Simulation summary

Ga₂NbSc (Pmmm) / PBEsol / lattice constant a: 2.936 Å / lattice constant b: 3.932 Å / lattice constant c: 5.833 Å / density: 6.839 g/cm³ / mean distance to the nearest neighbour: 2.808 Å